DFT results

[ωB97M-V//ωB97X-D3(BJ)] loss of NH2⁺ from gaseous AlF(NH2)⁺ to leave neutral AlF (remark: not checked against measurements): 0 K dissociation energy = 5.80 eV
[ωB97M(2) with measured sublimation enthalpies and rev-vdW-DF2's formation energy of the solid] reaction Ni(dmap)2(g) + 2 SiH4(g) → NiSi2(s) + 2 CH3N(CH3)CH2C(CH3)O(g) + 5 H2(g), dmap: 1-dimethylamino-2-propoxide (remark: the same calculation in ωB97M-V missed its lab check): enthalpy of reaction at 298 K = 0.22 eV
[ωB97M-V//ωB97X-D3(BJ)] gaseous As(SH), name: (sulfanyl)arsenic (remark: not checked against measurements): vertical ionization potential = 8.24 eV, adiabatic ionisation potential (AIP) = 8.12 eV, vertical electron affinity EA_v = 1.25 eV, EA_adiab = 1.32 eV, anion vertical detachment energy = 1.35 eV
[r2SCAN+rVV10] freestanding (010)-oriented HfO2 thin film 3 cation layers thick, cut from the ferroelectric orthorhombic Pca2_1 phase, polar c axis, bare surfaces (remark: not checked against measurements; it may have no barrier to the lower form; only metastable; the k-mesh can miss a band edge): electron affinity (E_vac − bulk EC), higher-E_vac face = 3.12 eV, electron affinity measured from the bulk EC to the lower of the two surface vacuum levels = 2.90 eV
[HSE06] C in Fd-3m, Ag migration by the interstitial mechanism, path: the lowest for long-range travel, charge 0 (remark: a change of spin could lower the barrier; a rival form or path lies close; the same calculation in r2SCAN missed its lab check): migration volume (positive if pressure raises the barrier) = 0.4 Å³, strain derivative of the migration barrier for biaxial strain in the (001) plane (tensile positive), minimum over orientations = -109 meV/%, dE_m/dε for in-plane biaxial strain, (001) plane (ε > 0 in tension, max. over orientations) = 160 meV/%, (∂Em/∂ε)_min over orientations, uniaxial stress along [110], tension positive = -133 meV/%, maximum strain derivative of the migration barrier over orientations, uniaxial stress along [110] (tensile strain positive) = 291 meV/%
[RPBE//rev-vdW-DF2] CH3NC(CH3)NCH2 adsorbed on Al-terminated RuAl(100) (remark: the same calculation in rev-vdW-DF2 missed its lab check): adsorbate binding energy (negative = attractive) = -2.34 eV, formation energy referenced to gas-phase CH4, NH3 and H2 = 4.44 eV
[PBEsol ΔSCF on r2SCAN+rVV10 geometries] clean Cu2O(111), Cl atom (bonded to Cu of the surface) of the adsorbed product of the step HfCl4 → HfCl3* + Cl*, surface coverage 0.81 nm⁻² (remark: its lab check passed, but had no case like this; another termination may be more stable; the surface is metastable, as it has a lower form; the product may have lower forms; less sure, as electrons probably drifted into a level that the hole pulls down): Cl 2p3/2 XPS binding energy referred to the vacuum level of the surface before adsorption and calibrated to a single measured peak = 202.57 eV
[PBEsol] diffusion of the Si vacancy along the coincidence interface of Si-terminated CoSi2(111) with Si-terminated 3C-SiC(111), 9:13 coincidence cell, rotation angle 13.9°, SiC strained by 1.5% and 1.5% (remark: the same calculation in r2SCAN missed its lab check; an idealized interface): E_seg relative to the same defect in bulk CoSi2 (negative = bound) = -0.84 eV